Calculated properties

At the rev-vdW-DF2 level, C2H4* + O* -> CH2CH* + OH* on Ru (0001) shows a transition-state C–H bond length for the bond being broken of 1.51 Å, a dTS(H-O), forming bond of 1.28 Å, a magnitude of the TS imaginary frequency with the slab atoms held fixed of 1571 cm-1, a transition-state net Bader charge of the adsorbate of -1.03 e and a ΔZPE‡ (forward) of -0.15 eV.

According to rev-vdW-DF2, the reaction CH2CHCHC* → CHCHCHC* + H* on Ir(211) has a transition-state C–H bond length for the bond being broken of 1.43 Å, a magnitude of the TS imaginary frequency with the slab atoms held fixed of 636 cm-1, a transition-state net Bader charge of the adsorbate of -0.45 e and a ΔZPE‡ (forward) of -0.12 eV.

At the rev-vdW-DF2 level, the Langmuir–Hinshelwood step cyclo[C(O)CCHCH2CCHCHCH2](a) + O(a) → cyclo[C(O)CCHCHCCHCHCH2](a) + OH(a) over Rh(211) shows a transition-state C–H bond length for the bond being broken of 1.36 Å, a dTS(H-O), forming bond of 1.25 Å, a magnitude of the TS imaginary frequency with the slab atoms held fixed of 1517 cm-1, a transition-state net Bader charge of the adsorbate of -1.43 e and a ΔZPE‡ (forward) of -0.20 eV.

At the rev-vdW-DF2 level, the reaction Mo(N(CH3)2)* + O* → Mo(CH3NCH2)* + OH* on Mo(111) shows a transition-state C–H bond length for the bond being broken of 1.49 Å, a dTS(H-O), forming bond of 1.28 Å, a magnitude of the TS imaginary frequency with the slab atoms held fixed of 1464 cm-1, a transition-state net Bader charge of the adsorbate of -1.22 e and a ΔZPE‡ (forward) of -0.16 eV.